Computed values

La2Rh4BiAs3 [P-4m2]
functional: DFT-r2SCAN
imaginary dielectric function ε_2 (interband only) at 0.5 eV: 50
imaginary dielectric function ε_2 (interband only) at 0.75 eV: 36
imaginary dielectric function ε_2 (interband only) at 1 eV: 32
imaginary dielectric function ε_2 (interband only) at 1.25 eV: 32
imaginary dielectric function ε_2 (interband only) at 1.5 eV: 22
imaginary dielectric function ε_2 (interband only) at 2 eV: 15

C6H8AgIN2 [P-1]
functional: r2SCAN+rVV10
elastic constant C44: 4.4 GPa
elastic constant C55: 10.2 GPa
elastic constant C66: 6.7 GPa
elastic constant C14: 2.2 GPa
elastic constant C15: -1.8 GPa
elastic constant C16: 0.9 GPa

BaHf(PO4)2 [P-3m1]
functional: GW (G₀W₀@r2SCAN)
calculated bandgap energy: 7.7 eV

FeSi-type MnSi
functional: r2SCAN + SOC
manganese orbital moment m_orb for S ∥ a: 0.020 Bohr magnetons

HfRhCu [Cmcm]
functional: DFT-r2SCAN
volume per atom: 16 Å3/atom

La4NiCo3O12 [P-1]
functional: r2SCAN+U
elastic constant C44: 84.1 GPa
elastic constant C55: 69.0 GPa
elastic constant C66: 80.3 GPa
elastic constant C14: 11.5 GPa
elastic constant C15: -7.8 GPa
elastic constant C16: 5.2 GPa

Cs3Tm(PO4)2 [P-3m1]
functional: r2SCAN shifted to the HSE06 gap
remark: 4f levels left out
lowest photon energy with direct absorption coefficient α_dir ≥ 1 μm⁻¹: 7.26 eV
calculated excess of the optical onset over the energy gap: 0.57 eV
lowest photon energy with direct absorption coefficient α_dir ≥ 10 μm⁻¹: 7.60 eV
α_dir(589 nm): 0.00 per μm
theoretical maximum power conversion efficiency of a 0.5 μm thick solar cell from direct absorption: 0.0 %

Ba2Pd6AlP [R-3m]
functional: DFT-r2SCAN
Ba 5p electron count per atom (filled states): 6.0
occupied Ba 5p band center relative to the Fermi level: -13.38 eV
Pd 4d electron count per atom (filled states): 9.5
occupied Pd 4d band center relative to the Fermi level: -2.59 eV
Al 3p electron count per atom (filled states): 2.2
occupied Al 3p band center relative to the Fermi level: -2.39 eV